According to r2SCAN, Nb5Mn4Fe (space group P4/mmm) has an ε2 at 0.5 eV excluding the intraband (Drude) term of 41, an ε2 at 0.75 eV excluding the intraband (Drude) term of 26, an ε2 at 1 eV excluding the intraband (Drude) term of 25, an ε2 at 1.25 eV excluding the intraband (Drude) term of 33, an ε2 at 1.5 eV excluding the intraband (Drude) term of 36 and an ε2 at 2 eV excluding the intraband (Drude) term of 44.
According to r2SCAN, MgMn2AlGe2 (space group P4mm) has a real permittivity ε′ at 633 nm of 12 and an ε2 at 633 nm of 23.
According to r2SCAN, KV3O6(SeO3)2 (space group P63) has an average Bader volume of K of 22.3 Å3, an average Bader volume of V of 6.5 Å3, an average Bader volume of Se of 15.8 Å3 and an average Bader volume of O of 14.6 Å3.
At the r2SCAN level, Sc4GaS3 (space group I4/mmm) shows a V/N of 19 Å³/atom.
At the HSE06 level, Sr4BiSe2I (space group P2/m) shows a computed band gap Eg of 0.6 eV.
At the r²SCAN+rVV10 level, Ba2Sn3S8 (space group C2/m) shows a mass density of 4.14 g/cm^3.
According to r²SCAN+rVV10, Sb(SO4)2 (space group P-3m1) has an ε2 at 0.5 eV excluding the intraband (Drude) term of 0.00, an ε2 at 0.75 eV excluding the intraband (Drude) term of 0.00, an ε2 at 1 eV excluding the intraband (Drude) term of 0.00, an ε2 at 1.25 eV excluding the intraband (Drude) term of 0.00, an ε2 at 1.5 eV excluding the intraband (Drude) term of 0.00 and an ε2 at 2 eV excluding the intraband (Drude) term of 1.0.
At the r2SCAN level, Na2HgPdF8 (space group P2/m) shows an electron effective mass mn* (density of states) of 12 m_0, a 300 K effective density of conduction-band states NC of 1.1e+21 per cm³, an energy separation to the next conduction band of 0.00 eV, a hole effective mass mh* of 2.4 m_0, a hole density-of-states effective mass of 4.0 m_0 and a valence band effective density of states Nv at 300 K of 2e+20 per cm³.
At the r2SCAN level, Hf2Pd9Bi (space group P4/mmm) shows an unscreened Drude plasma energy of 2.53 eV, a lowest bare plasma energy over all polarisations of 1.63 eV, an αs (opaque sample) of 43 %, a luminous transmittance T_lum for a 10 nm thin film of 12 %, a hyperbolic spectral bandwidth Δ(ħω) of 0.00 eV and an average interband ε₂ between 800 and 2500 nm of 28.
At the r2SCAN level, TiMo4Al (space group C2/m) shows an average Bader volume of Ti of 10.3 Å3, an average Bader volume of Mo of 18.0 Å3 and an average Bader volume of Al of 11.3 Å3.
According to r2SCAN, La4PtSn3 (space group Pmm2) has a net magnetization of 0.0 μ_B/atom.
According to r2SCAN, YRu2Ge2B (space group P4/mmm) has an occupation n_4p per Ge atom of 2.8, an EF-referenced center of mass of the occupied Ge 4p partial DOS of -4.20 eV, an occupation n_2p per B atom of 2.3 and an EF-referenced center of mass of the occupied B 2p partial DOS of -4.70 eV.